We ran DFT (r2SCAN) on In₄LaMg₆ (No. 187) and found that its theoretical electronic band gap is 0.00 eV.
We ran DFT (r2SCAN) on N₄TaTi₄ (No. 87) and found that its 400–700 nm absorption cross section per volume of a sphere in water in the small-particle limit is 18 μm²/μm³ and its 700–1350 nm absorption cross section per volume of a sphere in water in the small-particle limit is 3.7 μm²/μm³.
When Ta4AuC2P (P-6m2) is calculated with DFT (r2SCAN), the unscreened free-carrier plasma energy ħω_p is 4.10 eV, the lowest bare plasma energy over all polarisations is 3.31 eV, the lowest plasmon excitation energy is 22.16 eV, the −ε_1/ε_2 at 633 nm is 0.01, the percentage of solar radiation absorbed by an opaque slab is 42 % and the T_vis of a 10 nm film is 23 %.
When InPt₂Sr₂ (No. 15) is calculated with DFT (r2SCAN), the V_zz at the Sr nucleus is 5.94 ×10²¹ V/m², the EFG asymmetry parameter η at the Sr site is 0.98, the magnitude of e²qQ/h at the Sr site is 43.8 MHz, the position of the highest-frequency peak in the strontium NQR spectrum is 6.69 MHz, the V_zz at the In nucleus is -6.06 ×10²¹ V/m² and the EFG asymmetry parameter η at the In site is 0.09.